First-principles data

- Mn2PtIn3 (space group P4/mmm): LAK (remark: doubtful: it includes the strain energy of another functional's geometry) formation energy -0.10 eV per atom
- Sn5C4Si3 (space group P3m1): DFT (PBEsol) formation energy 0.48 eV per atom
- Ni2CoAl3 (space group P4/mmm, #123): MACE-MPA-0 (machine-learned potential) formation energy -0.64 eV per atom
- YMnFeSi2 (space group C2, #5): DFT (PBEsol) formation energy -0.70 eV per atom
- Al2BP2As (space group I-4m2, #119): PET-OMat-S (machine-learned potential) formation energy -0.25 eV per atom
- ZrTa7C4 (space group Pm, #6): rev-vdW-DF2 (remark: doubtful: it includes the strain energy of another functional's geometry) formation energy -0.62 eV per atom
- Ca3SiO (space group Pnma): HSE06 hybrid DFT formation energy -1.52 eV per atom
- Ga2TeSe (space group P-3m1, #164): rev-vdW-DF2 formation energy -0.44 eV per atom